Simulation summary

We ran r2SCAN meta-GGA on substitutional V on the Si site at the Lomer dislocation core in silicon in Fd-3m, no. 227 (Burgers vector 1/2⟨110⟩, line along ⟨110⟩, glide plane (001), core structure: 5/7 ring, one defect per 15.4 Å of line) (remark: the crystal between the cell's cores is strongly sheared) and found that its distance from V to its nearest atom (in the bulk, charge -1) is 2.43 Å, its Löwdin charge of V (in the bulk, charge -1) is 0.72 e and its Hirshfeld moment of V (in the bulk, charge -1) is 1.90 μB.

When the prereaction complex for WCl5(g) + SiF(OSiH3)3(g) → WCl4F(g) + SiCl(OSiH3)3(g) (doublet; second reactant: a molecular model of a fluoride; surface modeled: silica) is calculated with r2SCAN-D4//ωB97X-D3(BJ) (remark: not checked against measurements; strong spin-orbit coupling is left out), the enthalpy at 298 K relative to the separated reactants is -33.9 kJ/mol.

When the reaction Ru(tmm)(CO)3 → Ru(CO)3* + tmm* (Ru(tmm)(CO)3 = tricarbonyl(trimethylenemethane)ruthenium) at a full inhibitor layer of 1-octanethiol (bound by OctSH → C8H17S* + ½ H2; 6.1 per nm²) on clean copper (111) surface (1.48 nm² cell) is calculated with optB88-vdW//r2SCAN+rVV10 (remark: not checked against measurements; from a constrained structure, not a true saddle; the inhibitors move aside, over an unknown barrier), the transition-state energy (relative to the separated reactants) is 8.65 eV, the activation barrier (from the adsorbed state) is 9.11 eV and the shift of the transition-state energy by the inhibitor (inhibited less uninhibited surface, each at its best site) is 8.75 eV.

We ran r2SCAN+rVV10//rev-vdW-DF2 on the surface dissociation step Rh(C2H5)Cl2* + * → Rh(C2H4)Cl2* + H* on Al/Rh-terminated RhAl(110) (remark: this method puts whole depositions too far uphill) and found that its reaction energy (each species adsorbed separately) is -0.32 eV.